Rh(BF4)F2 [P21/m] by r²SCAN -> calculated band gap 2.16 eV
delafossite CuCoO2 [R-3m] by HSE06 -> calculated band gap 2.49 eV
Na4CdOF4 [I4/mmm] by GW (G0W0@HSE06) -> calculated band gap 2.39 eV
Rh5B2 [P-6m2], no spin by r²SCAN -> calculated band gap 0.00 eV